Computed values

crystal, space group, method, shear modulus G [GPa], elastic modulus (E) [GPa]
MgMoO₄, P2₁/m, r2SCAN+U, 36, 91